First-principles data

Y2IrPdC (space group P4/mmm) by r2SCAN meta-GGA => unscreened Drude plasma energy 4.80 eV, lowest principal unscreened plasma frequency 3.67 eV, lowest bulk plasmon energy 7.97 eV, plasmonic figure of merit −ε′/ε″ at 633 nm 0.04, solar absorptance of an opaque sample 47 %, T_lum (film thickness 10 nm) 37 %